Computed values

Si(111) capped by a monolayer of H, one on each topmost Si, etch step (*Si)SiH(OH)2 + H2O(g) → *SiH + SiH(OH)3(g) (H2O breaking the last Si-Si back bond), lateral cell area of 1.15 nm²
functional: ωB97M-V//r²SCAN+rVV10 with a CCSD(T) cluster correction
remark: r2SCAN+rVV10 missed its lab check on barriers
Ea from the adsorbed state: 1.43 eV
energy of the TS referenced to the separated reactants: 1.05 eV
reverse barrier height referenced to the adsorbed products: 2.19 eV

α-cristobalite SiO2(101) with 4.9 single silanols per nm², reaction W(CO)6 → W(CO)5* + CO (neutral ligand's displacement), 1.63 nm² cell
functional: r²SCAN+rVV10
remark: not checked against measurements
Ea from the adsorbed state: 1.53 eV
apparent barrier referenced to separated reactants: 0.97 eV
Eb,rev referenced to the adsorbed products: 0.70 eV
overall kinetic barrier for reaction and desorption (largest cumulative climb between any state and a later one): 1.53 eV